DFT results

r2SCAN gives the (001) surface of Ca1 Cu2 Se3 Si1 Te1 (Cm) (remark: may be polar) a surface energy of 0.73 J/m².